Simulation summary

- YInGaAlSb4 (Pm): r²SCAN hole conductivity effective mass (directional harmonic mean) 0.735 m_e
- Al₂Ga₂SnSb₂Te (#5): GGA-PBEsol hole conductivity effective mass (directional harmonic mean) 0.154 m_e, maximum phonon frequency at Γ (simulation cell) 321.2 1/cm, ΔH_mix relative to Ga₄SnSb₂Te (I4̄2m) and Al₄SnSb₂Te (I4̄2m) 1.380 meV atom⁻¹
- RbClF₂ (#166): GGA-PBEsol (remark: doubtful) hole conductivity effective mass (directional harmonic mean) 3.687 m_e
- GePb2Te3 (P-3m1): optB88-vdW (remark: doubtful) hole conductivity effective mass (directional harmonic mean) 0.125 m_e
- Cs₂MgICl₃ (#71): EV93 hole conductivity effective mass (directional harmonic mean) 1.484 m_e
- LiNbO3-type MgTiO3 (R3c): revTPSS hole conductivity effective mass (directional harmonic mean) 1.840 m_e
- LuBr₂I (#63): GGA-PBEsol hole conductivity effective mass (directional harmonic mean) 1.005 m_e, VRH shear modulus G 7.37 GPa, polycrystalline Young's modulus (Hill) 18.82 GPa, isotropic Poisson ratio (VRH) 0.277, v_L (polycrystal) 1.952 km s⁻¹
- LuScCu2O4 (P-3m1): r2SCAN+D3(BJ) (remark: doubtful) hole conductivity effective mass (directional harmonic mean) 4.926 m_e
- HfZrTi₂Ni₄Ge₄ (#6): GGA-PBEsol hole conductivity effective mass (directional harmonic mean) 0.720 m_e, VRH shear modulus G 88.37 GPa, polycrystalline Young's modulus (Hill) 223.2 GPa, maximum phonon frequency at Γ (simulation cell) 293.9 1/cm, ΔH_mix relative to HfTiNi₂Ge₂ (R3m) and ZrTiNi₂Ge₂ (R3m) 0.115 meV atom⁻¹, isotropic Poisson ratio (VRH) 0.263
- Bi₂Sb₂STe₅ (#160): r2SCAN+rVV10 hole conductivity effective mass (directional harmonic mean) 0.301 m_e
- ScPO₄ (#14): LDA hole conductivity effective mass (directional harmonic mean) 1.133 m_e
- ScZn₂SbSO₅ (#1): AM05 hole conductivity effective mass (directional harmonic mean) 1.220 m_e
- MgSrNF (R3m): r²SCAN hole conductivity effective mass (directional harmonic mean) 1.150 m_e
- Mg₃GeS₄ (#121): r²SCAN hole conductivity effective mass (directional harmonic mean) 0.904 m_e
- HgZn₄S₂Se₃ (#160): r²SCAN hole conductivity effective mass (directional harmonic mean) 0.336 m_e
- Sr₂AuP (#225): GGA-PBEsol hole conductivity effective mass (directional harmonic mean) 0.152 m_e, VRH shear modulus G 30.49 GPa, polycrystalline Young's modulus (Hill) 76.26 GPa, c11 108.6 GPa, c12 22.16 GPa
- CaAlInO₄ (#11): rMS-RPBEl (remark: doubtful) hole conductivity effective mass (directional harmonic mean) 2.107 m_e
- ordered Na₀.₆Li₀.₄I (#44): r²SCAN (remark: doubtful) hole conductivity effective mass (directional harmonic mean) 1.029 m_e
- Ge₄SF₆ (#146): mTASK hole conductivity effective mass (directional harmonic mean) 1.377 m_e
- LiAgAlGaS₄ (#82): LDA (remark: doubtful) hole conductivity effective mass (directional harmonic mean) 1.199 m_e
- RaPbWO6 (P312): mTASK (remark: doubtful) hole conductivity effective mass (directional harmonic mean) 2.262 m_e
- Sr2P2O2S3 (C2/m): PBEsol+D3(BJ) hole conductivity effective mass (directional harmonic mean) 0.341 m_e
- Mg3CdTeS3 (R3m): r²SCAN hole conductivity effective mass (directional harmonic mean) 0.597 m_e, maximum phonon frequency at Γ (simulation cell) 319.2 1/cm, ΔH_mix relative to Mg₃CdTe₄ (P4̄3m) and Mg₃CdS₄ (P4̄3m) 41.62 meV atom⁻¹
- KCuCl₂ (#122): r²SCAN hole conductivity effective mass (directional harmonic mean) 2.121 m_e